formula; space group; theory; K0 [GPa]
Ti₅Mn₄Ga; P4/mmm, No. 123; PBEsol; 174